compound  symmetry  method  result  experimental value
MgTe2O5  Pbcn  PBE0  calculated smallest direct band-gap energy E$_g$,dir 4.11 eV  -
HoPt2  Fd-3m  BEEF-vdW  formation energy from the elements -1.08 eV/atom  -
Al$_2$Be$_3$O$_{18}$Si$_6$ beryl  -  PBE+D3  modulus of elasticity in shear (isotropic) 72.6 GPa; aggregate Young's modulus 191 GPa; effective isotropic Poisson ratio 0.316; elastic modulus C$_{11}$ 291 GPa; elastic modulus C$_{12}$ 125 GPa; elastic modulus C$_{13}$ 116 GPa  shear modulus 78.8 GPa (beryl, single crystal, 298 K), Poisson's ratio 0.306 (beryl, single crystal, 298 K, sample of density 2.724 g/cm3, Hill average from single-crystal elastic constants, ultrasonic pulse), C11 280 GPa (beryl, single crystal, adiabatic), C12 128.9 GPa (hexagonal, single crystal, 298 K), C13 114.5 GPa (beryl, single crystal, 298 K)
NaCl-type SbY  -  PBE0  modulus of elasticity in shear (isotropic) 41.5 GPa; aggregate Young's modulus 102 GPa; effective isotropic Poisson ratio 0.234; elastic modulus C$_{11}$ 154 GPa; elastic modulus C$_{12}$ 19.4 GPa; elastic modulus C$_{13}$ 19.4 GPa  -